Computed values

Within DD-RSH-CAM, an Ir substitutional on Zn in rhombohedral ZnInGaO4 (indium gallium zinc oxide) in R3m is found to have a full width at half maximum of the emission band at 300 K for hole capture at charge +2 of 0.76 eV.
Within r2SCAN on r2SCAN+rVV10 geometries, 2H-phase MoSe2 (P63/mmc) with 1% O-for-Se substitution (dopant concentration 3.2×10²⁰ cm⁻³) (bulk layered host at its undoped r2SCAN+rVV10 lattice constants, regularly spaced neutral dopants, without spin-orbit effects) (remark: not checked against measurements) is found to have a VBM energy of the doped crystal relative to the pristine VBM, after alignment at the host cores of 0.020 eV, a valence-band-edge spectral weight after doping of 98 %, an O share of the VB edge of 0.7 %, a shift of the conduction band minimum on doping, referenced to the host atomic cores of 0.016 eV, a band-unfolding weight of the CBM state of 96 % and an O character at the bottom of the conduction band of 0.1 %.
Si–Ge bond cleavage in SiH(GeH3)2-GeH3 (a cluster model of SiGe) by HF together with H3O⁺ in aqueous solution (explicit solvation by 3 extra waters, 1 molar etchant in preassociated form, direct channel, not via an adduct) was studied in r2SCAN-D4/SMD//B3LYP-D4 (remark: this method missed its lab check; the change with temperature is unreliable; a lower path may exist; ωB97M-V's barriers for Ge and SiGe are far above those from measured etch rates), where its log10 of the per-bond transition state theory rate in s⁻¹ at 80 °C with 1 M preformed etchant complex equals -9.1.
Within DD-r2SCAN, the H-Al pair (H_i–Al_Ge) in Ge (germanium) (lowest-energy structure taken separately for each charge) is found to have a relaxation volume in charge state 0 of 12.2 Å3, a minimum dE_f/dε over defect orientations for biaxial tensile strain in the (001) plane, charge state 0 of -75 meV/%, a maximum dE_f/dε over defect orientations for biaxial tensile strain in the (001) plane, charge state 0 of -71 meV/%, a strain derivative of the defect formation energy for uniaxial stress along [110] (tensile strain positive), charge state 0, minimum over defect orientations of -44 meV/% and a strain derivative of the defect formation energy for uniaxial stress along [110] (tensile strain positive), charge state 0, maximum over defect orientations of -29 meV/%.
Within r²SCAN, P on Si's site next to Sc on Si's site in 4H-SiC in P63mc (4H polytype, charge 0, on the Si site with 4 C at 1.88 to 1.89 Å) (remark: such values missed their lab check) is found to have an initial-state ΔBE(C 1s) vs. defect-free crystal (single atom at r = 1.2 Å from defect center) of -0.20 eV, a C 1s core-electron binding energy shift ΔCEBE referenced to defect-free bulk (initial-state model, mean of 2 atoms at a distance of 2.4 Å from the defect centre) of 0.84 eV, a carbon 1s initial-state core-level shift (CLS) in binding energy with respect to the pristine crystal, for the one atom with the lower value among 2 inequivalent types 2.6 Å from the center of the defect of -0.98 eV, a C 1s BE(defective) − BE(pristine), initial state only, single atom, higher-valued of 2 kinds of site at 2.6 Å from the defect centre of -0.89 eV, an initial-state ΔBE(Si 2p) vs. defect-free crystal (single atom at r = 2.6 Å from defect center) of 0.04 eV and an initial-state ΔBE(C 1s) vs. defect-free crystal (single atom at r = 3.2 Å from defect center) of 0.70 eV.
the reaction AlH* → Al* + H* on Al/Cu-terminated η2-CuAl(001) (axes b < c < a) was studied in harmonic transition-state theory on RPBE//rev-vdW-DF2, where its log10 k_fwd (s⁻¹) at 200 °C equals 6.3, its log10 k_fwd (s⁻¹) at 300 °C equals 7.5, its log10 k_fwd (s⁻¹) at 400 °C equals 8.3 and its log10(k_rev/s⁻¹) at 300 °C, per site at unit coverages equals 8.6.
An ordered monolayer of the carboxylic acid C12H25NO2 (R-COOH → RCOO* + H*, R = 11-aminoundecyl, H* on a surface anion) on bare GaN(10-10) (4.06 molecules per nm², 2 per cell) was studied in BEEF-vdW on rev-vdW-DF2 geometries (remark: not checked against measurements), where its SAM formation energy per molecule vs the unfunctionalized surface and gas-phase precursor (negative if exothermic) equals -3.58 eV.
Pd_5 cluster on the clean TiC(100) surface (adsorbed without reacting with the surface) was studied in RPBE (remark: the same calculation in r2SCAN+rVV10 missed its lab check), where its heaped or upright form energy, taken relative to the flat-lying form equals 0.08 eV.
An O atom (neighbours Ga at 1.83 Å (which has 4 O), Ga at 1.86 Å (4 O), Ga at 1.89 Å (4 O)) in amorphous Ga-Zn oxide (Ga:Zn = 2:1) (defect-free, quenched sample 2, 1 eV broadening, energy scale calibrated to ZnO's measured peak) was studied in r2SCAN with half a core hole (remark: such values missed their lab check; a learned potential made the glass), where its leading-edge position of the O K-edge XAS at σ_abs = 0.25 Mb equals 533.35 eV, its intensity-weighted mean energy of the O K-edge absorption (528–548 eV) equals 539.60 eV and its photon energy at the only peak of the oxygen K-edge X-ray absorption spectrum equals 537.5 eV.
Within binary-encounter-Bethe (BEB) theory on G0W0 levels//ωB97X-D3(BJ), gaseous WOI (name: iodooxotungsten) (remark: not checked against measurements) is found to have an electron-impact ionization rate constant (Maxwellian EEDF, Te = 2 eV) of 6e-16 m³/s, an electron-impact ionization rate constant (Maxwellian EEDF, Te = 3 eV) of 4.3e-15 m³/s, an electron-impact ionization rate constant (Maxwellian EEDF, Te = 5 eV) of 2.4e-14 m³/s and an electron-impact ionization rate constant (Maxwellian EEDF, Te = 10 eV) of 1e-13 m³/s.
Within r2SCAN+rVV10, the reaction Si-O + CH3OH → Si-OCH3 + H-O of one molecule with one Si-O bond in organosilicate glass (SiCOH) with 25% of its bridges as Si-CH2-Si (Si32C16O48H32 model) (selected typical bond: 1.62 Å, target Si coordination: 3 O and 1 C, leaving O coordination: 2 Si, bond angle at that O: 143°, reported for the transition state) (remark: the glass is a bond-switching model; a higher saddle may lie on the way) is found to have a Si–O distance (attacked atom to leaving atom) of 2.03 Å, a d(Si–O) between the attacked atom and the O from the molecule of 1.74 Å, a distance of the transferred hydrogen atom from the molecule's oxygen atom of 1.69 Å and an O(leaving)–H(transferred) distance of 0.99 Å.
the reaction of [Hf(C2O4)(OH)4]²⁻ with C2H2O4 in water to give [Hf(C2O4)2(OH)2(H2O)]²⁻ and H2O (ligand, in any protonation state: oxalate) was studied in ωB97M-V/SMD//B3LYP-D4 with no outer waters (remark: not checked against measurements, and ωB97M-V/SMD's mean absolute error on binding constants is 9.3 log units), where its log K at 25 °C equals 18.8 and its ΔrG° at 25 °C equals -107.3 kJ/mol.
A hydroxyl's O at interstitial H (charge +1) in a-InZnO (In:Zn = 5:1) was studied in LAK with a full core hole on r2SCAN geometries (remark: such values missed their lab check; a learned potential made the glass; some sites include a lasting rearrangement of the glass), where its O K-edge onset shift relative to the same atom without the defect, averaged over 28 sites equals 2.06 eV, its lowest value over 28 sites of the oxygen K-edge X-ray absorption onset shift, referenced to the same atom without the defect equals 1.29 eV, its shift in the O K-edge onset energy relative to the same atom in the defect-free structure, highest value among 28 sites equals 2.49 eV, its SD (1σ) of the shift in O K-edge XANES onset energy over 28 sites equals 0.29 eV, its ΔE_onset at the O K absorption edge (same atom, with defect minus without), mean over the 6 sites with 2 In + 1 Zn coordination equals 1.97 eV and its O K-edge XANES onset-energy shift relative to the defect-free host at the same atom, averaged over the 17 sites coordinated by 3 In equals 2.08 eV.
Within HSE06-D3(BJ)//r2SCAN+rVV10, the etch step (*Si)2(*SiCl)SiCl → the surface without it + SiCl2(g) (SiCl2 leaving, with its neighbour's Cl; doped with As; As in place of a subsurface Si, two bonds from the site) on Si(100)-(2×1), with one Cl on each dimer atom (1.18 nm² cell) (remark: r2SCAN+rVV10 missed its lab check on barriers; a state is metallic, and so sensitive to the k-mesh; for the first to leave a perfect terrace; for very heavy doping, and the dopant's effect is uncertain by about 0.1 eV; its electronic state is in doubt; the products lie above the transition state; the saddle covers only part of the step) is found to have an activation energy barrier of 1.79 eV and an overall energy barrier (largest increase from any state to a subsequent one, including desorption) of 5.12 eV.
Within r²SCAN, a Ga atom (neighbours O at 1.83, 1.84 and 1.86 Å; nearest metal Ga at 3.11 Å; 2.56 Å from the defect) with the most spin in its sphere at an O vacancy holding one H (charge 0; as H on metal; the missing O was bonded to 3 Ga; nearest metals Ga at 1.6 Å, Ga at 2.2 Å, Ga at 2.6 Å, Ga at 2.8 Å and Ga at 3.1 Å) in amorphous In-Ga oxide (In:Ga = 1:2) (remark: not checked against measurements; a learned potential made the glass; this method's Ga and In couplings were 30 to 70% too small in two measured radicals; the isotropic part lacks core polarization; this form is never the stable one in HSE06) is found to have an A_iso(⁶⁹Ga) of 1412 MHz, a smallest-magnitude principal value of the ⁶⁹Ga hyperfine tensor of 1355 MHz, a principal value of A(⁶⁹Ga) with the second-largest magnitude of 1359 MHz and a largest-magnitude ⁶⁹Ga A-tensor principal component of 1522 MHz.
the surface reaction CH3NNH_ads → CH3NN_ads + H_ads on single-crystal Pt(111) was studied in optB88-vdW//rev-vdW-DF2 (remark: the same calculation in rev-vdW-DF2 missed its lab check), where its Ea from the adsorbed reactant equals 0.67 eV and its transition-state energy relative to the gas-phase reactant equals -0.94 eV.